Computed values

Calculations on B2 PrCd(100) covered by monoclinic CoGe(001) with r2SCAN+rVV10 yield an interfacial work of separation of 3.55 J/m2, a shortest interatomic distance across the interface of 2.60 angstrom and a V_CPD of 1.15 eV.

With r2SCAN+rVV10, we obtain for Ce(001) deposited on TaB(111) (CrB type) an interfacial work of separation of 3.28 J/m2, an adhesion work (no more than twice the surface energy of the metal) of 2.92 J/m2, a Young contact angle θY of 0 degrees and a vertical distance across the interface of 2.26 angstrom.

Calculations on orthorhombic Ag₂GeO₃(001) covered by orthorhombic Ca₂SnO₄(101) with r2SCAN+rVV10 yield an interfacial work of separation of 1.47 J/m2, a shortest interatomic distance across the interface of 2.15 angstrom and a potential step due to the interface dipole of -1.75 eV.

With r2SCAN+rVV10, we obtain for Pnma ZrPtGe(001) on Pnnm Pd2B(110) an interfacial work of separation of 3.04 J/m2, a shortest interatomic distance across the interface of 2.12 angstrom and a V_CPD of 0.30 eV.

Calculations on cubic Si(100) covered by tetragonal ZrSiS(001) with r2SCAN+rVV10 (remark: this method failed a lab check: work of separation) yield an interfacial work of separation of 0.78 J/m2.

Calculations on orthorhombic perovskite YScO₃(001) covered by PuBr3-type DyCl₃(001) with r2SCAN+rVV10 yield an interfacial work of separation of 1.04 J/m2, a shortest interatomic distance across the interface of 2.22 angstrom and a potential step due to the interface dipole of 2.30 eV.

With r2SCAN+rVV10, we obtain for TiN(001) deposited on AlF₃(011̄2) (rhombohedral trifluoride type) (remark: this method failed a lab check: a work of adhesion's change between two substrates) an interfacial work of separation of 0.44 J/m2, an adhesion work (no more than twice the surface energy of the metal) of 0.44 J/m2 and a Young contact angle θY of 139 degrees.

Calculations on monoclinic Cu₂GeS₃(010) covered by cubic BN(110) with r2SCAN+rVV10 yield an interfacial work of separation of 1.02 J/m2, a shortest interatomic distance across the interface of 1.98 angstrom and a potential step due to the interface dipole of 0.05 eV.

With r2SCAN+rVV10, we obtain for cubic MgAl₂O₄(110) covered by orthorhombic Bi₂MoO₆(100) an interfacial work of separation of 1.88 J/m2, a shortest interatomic distance across the interface of 1.83 angstrom and a potential step due to the interface dipole of 0.18 eV.

Calculations on Ag(111) deposited on MoO₃(100) (molybdite type) with r2SCAN+rVV10 (remark: this method failed a lab check: a work of adhesion's change between two substrates) yield an interfacial work of separation of 0.69 J/m2, an adhesion work (no more than twice the surface energy of the metal) of 0.69 J/m2 and a Young contact angle θY of 116 degrees.

With r2SCAN+rVV10, we obtain for cubic VN(100) covered by tetragonal Mo₂N(001) an interfacial work of separation of 3.56 J/m2, a shortest interatomic distance across the interface of 2.08 angstrom and a V_CPD of -0.01 eV.

With r2SCAN+rVV10, we obtain for P63mc BeO(10-10) on Pnma SrCaSn(001) an interfacial work of separation of 1.03 J/m2, a shortest interatomic distance across the interface of 2.51 angstrom and a potential step due to the interface dipole of 0.25 eV.